Computed values

Q: What does DFT-PBE give for PbTiO3 (Amm2) (on the lattice of PbZrO3)?
A: The electron effective mass is 1.43 m0.

Q: What does DFT (LDA) give for rhombohedral Au3 Mg2 Zn1 (#166)?
A: The near-Fermi-level density of states (DOS, window half-width ≈ 0.2 eV) is 0.354 states/eV per atom.

Q: What does DFT (LDA) give for trigonal Hf1 Se4 Sn1 (#164) (on the lattice of HfTiSe4)?
A: The near-Fermi-level density of states (DOS, window half-width ≈ 0.2 eV) is 0.158 states/eV per atom.

Task: estimate the DFT (r2SCAN) result for δ-tungsten mononitride (#187) (remark: without LO-TO splitting).
Answer: maximum zone-center phonon frequency (no LO-TO splitting) 478 cm^-1